Computed values

Formula  Case  Functional  Remark  ΔE for O transfer (film → electrode) [eV]
a shorted capacitor of polar (Pca21) HfO2 (001) between O-ended IrO2(100) electrodes  8 cation planes thick, rutile IrO2 strained to fit the film, abrupt single-domain model, polarization counted from cubic fluorite, polarized from bottom to top, with one O moved from the film's outermost layer into the electrode at the top interface, one per 79 Å², neutral cell  PBEsol with a finer k-mesh on r2SCAN+rVV10 geometries  the same calculation in r2SCAN+rVV10 missed its lab check; the electrode is strained by up to 5.1%; the film became distorted at an interface  5.85
short-circuited WSi<sub>2</sub>(001)/HfO<sub>2</sub>(001)/WSi<sub>2</sub>(001) capacitor with a ferroelectric Pca2_1 film and Si-terminated electrodes  8 cation planes thick, tetragonal WSi2 strained to fit the film, abrupt single-domain model, polarization counted from cubic fluorite, polarized from bottom to top, with one O moved from the film's outermost layer into the electrode at the bottom interface, one per 52 Å², neutral cell  r2SCAN+rVV10  this method missed its lab check  4.00
short-circuited WSi<sub>2</sub>(001)/ZrO<sub>2</sub>(001)/WSi<sub>2</sub>(001) capacitor with a ferroelectric Pca2_1 film and Si-terminated electrodes  8 cation planes thick, tetragonal WSi2 strained to fit the film, abrupt single-domain model, polarization counted from cubic fluorite, polarized from bottom to top, with one O moved from the film's outermost layer into the electrode at the bottom interface, one per 53 Å², neutral cell  PBEsol with a finer k-mesh on r2SCAN+rVV10 geometries  the same calculation in r2SCAN+rVV10 missed its lab check  3.42